DFT results

compound & case & method & remark & result \\
\hline
boron-doped wurtzite GaN (16.7% of cation sites) & (0001) epitaxial film, biaxial strain of -3%, alloy modelled by one Ga₄₀B₈N₄₈ SQS, spatially uniform P reversal passing through hexagonal BN-like layers & r²SCAN+rVV10 & - & volume per cation at the transition state 22.71 Å³; lattice parameter ratio c/a of the transition-state structure 1.986; calculated band gap (at the transition state) 2.34 eV \\
calcium and zirconium co-doped GaN, rocksalt phase, at 25% and 25% of the cation sites, respectively & fully relaxed Ga₂₄Ca₁₂Zr₁₂N₄₈ supercell, one special quasi-random structure & r²SCAN+rVV10 & - & unit-cell volume per cation site 23.84 Å³ \\
P42/nmc tetragonal HfO₂, Nd on 6.25% of cation sites, compensating O vacancies on 1.56% of O sites & on a (111) polar-phase template at -2% epitaxial strain, in its own energetically favored orientation, one Hf₃₀Nd₂O₆₃ quasirandom configuration & r²SCAN+rVV10 & the tetragonal cell is distorted, and is tetragonal only on average & unit-cell volume per cation site 33.22 Å³; σ_∥ (mean in-plane stress, tensile positive) -3.4 GPa \\
lutetium-doped wurtzite Ga₀.₇₅Sc₀.₂₅N (16.7% of cation sites) & zero stress, single Ga₂₈Sc₁₂Lu₈N₄₈ SQS, lowest-energy unconstrained switching path found, 48 f.u. reversed & r²SCAN+rVV10 & - & volume per cation at the transition state 25.65 Å³; lattice parameter ratio c/a of the transition-state structure 1.497; calculated band gap (at the transition state) 2.27 eV \\
lanthanum-doped wurtzite Al₀.₆₇Sc₀.₃₃N (4.17% of cation sites) & fully relaxed Al₃₀Sc₁₆La₂N₄₈ supercell, one special quasi-random structure & r²SCAN+rVV10 & - & unit-cell volume per cation site 23.73 Å³; lattice parameter ratio c/a 1.529; internal parameter u averaged over the cell 0.3965 \\
polar orthorhombic (Pca21) Hf0.5Zr0.5O2 with Y on 6.25% of the cation sites and compensating vacancies on 1.56% of the O sites & stress-free, one quasi-random Hf15Zr15Y2O63 cell, uniform polarization reversal through the tetragonal structure & r²SCAN+rVV10 & - & volume per cation at the transition state 33.81 Å³; calculated band gap (at the transition state) 4.19 eV \\
wurtzite AlN alloyed with Zn and Si at 16.7% and 16.7% of the cation sites, respectively & zero pressure, single Al₃₂Zn₈Si₈N₄₈ SQS realization, uniform (no nucleation or domain walls) switching through the layered hexagonal structure & r²SCAN+rVV10 & - & volume per cation at the transition state 19.60 Å³; lattice parameter ratio c/a of the transition-state structure 1.283; calculated band gap (at the transition state) 2.65 eV \\
wurtzite AlN with Ca on 8.33% of the cation sites and V on 4.17% of the cation sites & stress-free, one quasi-random Al42Ca4V2N48 cell & r²SCAN+rVV10 & - & unit-cell volume per cation site 21.77 Å³; lattice parameter ratio c/a 1.587; internal parameter u averaged over the cell 0.3840 \\
Be-substituted Zn₀.₆₇Mg₀.₃₃O in the rocksalt structure (Be cation-site fraction 8.33%) & fully relaxed Zn₂₈Mg₁₆Be₄O₄₈ supercell, one special quasi-random structure & r²SCAN+rVV10 & - & unit-cell volume per cation site 18.80 Å³ \\
polar orthorhombic Hf₀.₅Zr₀.₅O₂ (space group Pca2₁) & (011) film, +2% biaxial strain, one Hf₁₆Zr₁₆O₆₄ SQS & r²SCAN+rVV10 & - & unit-cell volume per cation site 34.32 Å³; mean polar displacement of the anions from their fluorite sites 0.269 Å; σ_∥ (mean in-plane stress, tensile positive) 7.0 GPa \\
Pca2₁ HfO₂ with 12.5% Ce on the cation sites & all stresses relaxed to zero, one SQS model Hf₂₈Ce₄O₆₄, homogeneous (not domain-wall) switching with polar and spacer layers swapped & r²SCAN+rVV10 & another path to the same state is lower & volume per cation at the transition state 36.14 Å³; calculated band gap (at the transition state) 2.45 eV \\
columnar-ordered B-substituted wurtzite AlN (B on 8.33% of cation sites, filled columns parallel to the c axis) & unstressed, Al₄₄B₄N₄₈ simulation cell, collective (uniform) polarization switching through a layered hexagonal intermediate structure & r²SCAN+rVV10 & - & volume per cation at the transition state 18.82 Å³; lattice parameter ratio c/a of the transition-state structure 1.304; calculated band gap (at the transition state) 3.40 eV \\
polar orthorhombic (Pca21) Hf0.5Zr0.5O2 with Y on 6.25% of the cation sites and compensating vacancies on 1.56% of the O sites & (001) film at +2% biaxial strain, one quasi-random Hf15Zr15Y2O63 cell & r²SCAN+rVV10 & - & unit-cell volume per cation site 34.81 Å³; mean polar displacement of the anions from their fluorite sites 0.251 Å; σ_∥ (mean in-plane stress, tensile positive) 8.0 GPa \\
Er-substituted polar orthorhombic HfO₂ with Er on 6.25% of cation sites and 1.56% of the O sites vacant to compensate it & zero stress, single Hf₃₀Er₂O₆₃ SQS, homogeneous polarization switching via Pbcm, O ions crossing the cation planes & r²SCAN+rVV10 & 4f levels left out & volume per cation at the transition state 32.72 Å³; calculated band gap (at the transition state) 3.72 eV \\
monoclinic HfO₂ (P21/c) with uncompensated O vacancies on 3.12% of O sites & constrained to polar-phase (001) (ε_biaxial = -2%), own most stable orientation, Hf₃₂O₆₂ per cell & r²SCAN+rVV10 & - & unit-cell volume per cation site 33.16 Å³; σ_∥ (mean in-plane stress, tensile positive) -9.7 GPa \\
polar orthorhombic (Pca21) HfO2 with Y on 3.12% of the cation sites, Sc on 3.12% of the cation sites and compensating vacancies on 1.56% of the O sites & stress-free, one quasi-random Hf30YScO63 cell, lowest unconstrained path found for polarization reversal in 32 formula units & r²SCAN+rVV10 & - & volume per cation at the transition state 33.07 Å³; calculated band gap (at the transition state) 3.90 eV \\
Pca2_1 HfO₂:(La,Ce) with 6.25% La and 3.12% Ce on the cation sublattice and 1.56% charge-compensating V_O on the O sublattice & zero stress, single Hf₂₉La₂CeO₆₃ SQS, lowest-energy unconstrained switching path found, 32 f.u. reversed & r²SCAN+rVV10 & the saddle is unconfirmed & volume per cation at the transition state 34.00 Å³; calculated band gap (at the transition state) 2.40 eV \\
wurtzite AlN alloyed with Zn and Si at 8.33% and 8.33% of the cation sites, respectively & film orientation (0001), +2% biaxial strain, single quasi-random Al₄₀Zn₄Si₄N₄₈ supercell, lowest unconstrained path located for switching 48 formula units & r²SCAN+rVV10 & - & volume per cation at the transition state 21.62 Å³; lattice parameter ratio c/a of the transition-state structure 1.578; calculated band gap (at the transition state) 3.40 eV \\
P21/c monoclinic phase of HfO₂ with La dopants on 6.25% of cation sites and Ta co-dopants on 6.25% & on a (001) polar-phase template at 0% epitaxial strain, in its own energetically favored orientation, one Hf₂₈La₂Ta₂O₆₄ quasirandom configuration & r²SCAN+rVV10 & - & unit-cell volume per cation site 34.62 Å³; σ_∥ (mean in-plane stress, tensile positive) -0.9 GPa \\
tetragonal (P42/nmc) ZrO2 with Nb on 12.5% of the cation sites and compensating vacancies on 3.12% of the cation sites & stress-free, one quasi-random Zr27Nb4O64 cell & r²SCAN+rVV10 & - & unit-cell volume per cation site 33.55 Å³ \\
zinc blende GaN co-doped with 4.17% Ca and 2.08% Nb on the cation sites & fully relaxed Ga₄₅Ca₂NbN₄₈ supercell, one special quasi-random structure & r²SCAN+rVV10 & - & unit-cell volume per cation site 23.20 Å³ \\
polar orthorhombic (Pca21) Hf0.5Zr0.5O2 with Y on 3.12% of the cation sites, Gd on 3.12% of the cation sites and compensating vacancies on 1.56% of the O sites & stress-free, one quasi-random Hf15Zr15YGdO63 cell, lowest unconstrained path found for polarization reversal in 32 formula units & r²SCAN+rVV10 & 4f levels left out & volume per cation at the transition state 33.90 Å³; calculated band gap (at the transition state) 4.17 eV \\
Pca2₁ ZrO₂ with 6.25% Ge on the cation sites & (111) film, +2% biaxial strain, one Zr₃₀Ge₂O₆₄ SQS & r²SCAN+rVV10 & the polar phase is strongly distorted & unit-cell volume per cation site 34.47 Å³; mean polar displacement of the anions from their fluorite sites 0.197 Å; σ_∥ (mean in-plane stress, tensile positive) 4.3 GPa \\
La+Nb co-substituted HfO₂ with the tetragonal P42/nmc structure (cation-site fractions: 6.25% La, 6.25% Nb) & on a (001) polar-phase template at 0% epitaxial strain, in its own energetically favored orientation, one Hf₂₈La₂Nb₂O₆₄ quasirandom configuration & r²SCAN+rVV10 & the tetragonal cell is distorted, and is tetragonal only on average & unit-cell volume per cation site 33.88 Å³; σ_∥ (mean in-plane stress, tensile positive) -0.4 GPa \\
polar orthorhombic HfO₂ (space group Pca2₁) & (001) film, -3% biaxial strain, lowest-barrier unconstrained switching path found, 32 f.u. & r²SCAN+rVV10 & - & volume per cation at the transition state 31.83 Å³; calculated band gap (at the transition state) 4.93 eV \\
Pca2₁ ZrO₂ with Y on 6.25% and Ta on 6.25% of the cation sites & (001) film, -2% biaxial strain, one Zr₂₈Y₂Ta₂O₆₄ SQS & r²SCAN+rVV10 & - & unit-cell volume per cation site 33.12 Å³; mean polar displacement of the anions from their fluorite sites 0.302 Å; σ_∥ (mean in-plane stress, tensile positive) -9.6 GPa \\
Pca2₁ HfO₂ with Sc on 12.5% and Ta on 12.5% of the cation sites & zero stress, single Hf₂₄Sc₄Ta₄O₆₄ SQS, lowest-energy unconstrained switching path found, 32 f.u. reversed & r²SCAN+rVV10 & - & volume per cation at the transition state 32.51 Å³; calculated band gap (at the transition state) 4.10 eV \\
Pca2₁ ZrO₂ with Y on 6.25% and Nb on 6.25% of the cation sites & (001) film, 0% biaxial strain, one Zr₂₈Y₂Nb₂O₆₄ SQS & r²SCAN+rVV10 & - & unit-cell volume per cation site 34.04 Å³; mean polar displacement of the anions from their fluorite sites 0.285 Å; σ_∥ (mean in-plane stress, tensile positive) 0.0 GPa \\
P42/nmc tetragonal HfO₂, Mg on 3.12% of cation sites, compensating O vacancies on 1.56% of O sites & on a (001) polar-phase template at -1% epitaxial strain, in its own energetically favored orientation, one Hf₃₁MgO₆₃ quasirandom configuration & r²SCAN+rVV10 & the tetragonal cell is distorted, and is tetragonal only on average & unit-cell volume per cation site 32.80 Å³; σ_∥ (mean in-plane stress, tensile positive) -3.2 GPa \\
wurtzite AlN with Mg on 12.5% of the cation sites and Zr on 12.5% of the cation sites, with the dopants filling adjacent basal planes in turn & stress-free, Al36Mg6Zr6N48 cell & r²SCAN+rVV10 & - & unit-cell volume per cation site 22.48 Å³; lattice parameter ratio c/a 1.616; internal parameter u averaged over the cell 0.3799 \\
Mg-substituted polar orthorhombic ZrO₂ with Mg on 3.12% of cation sites and 1.56% of the O sites vacant to compensate it & (001) epitaxial film, biaxial strain of +3%, alloy modelled by one Zr₃₁MgO₆₃ SQS, spatially uniform switching where the spacer layers turn polar and the polar layers turn into spacers & r²SCAN+rVV10 & - & volume per cation at the transition state 35.45 Å³; calculated band gap (at the transition state) 4.01 eV \\
wurtzite GaN in which Ca replaces 12.5% of the cations and 4.17% of the N sites are left vacant for charge compensation & fully relaxed Ga₄₂Ca₆N₄₆ supercell, one special quasi-random structure & r²SCAN+rVV10 & - & unit-cell volume per cation site 23.72 Å³; lattice parameter ratio c/a 1.603; internal parameter u averaged over the cell 0.3890 \\